Calculated properties

formula	case	method	remark	impurity segregation energy from the most stable site in the molybdenum bulk (negative if the impurity is bound) [eV]
interstitial C at the asymmetric 48.9° Σ51 (1 -4 0)/(-10 -2 7) grain boundary in bcc Mo	site no. 2 of 123 in order of increasing energy from a machine-learning potential, 0.81 solutes per nm²	DFT-PBEsol	not checked against measurements	-2.26